DFT results

* B19 MoRh, (011)-oriented surface: r²SCAN surface energy 2.7 J/m2
* Nd2Si2O7 in P21/c: r²SCAN electronic permittivity 3.46, lowest optical vibration at Γ 60 cm⁻¹, highest vibration at Γ, with the longitudinal shift 1050 cm⁻¹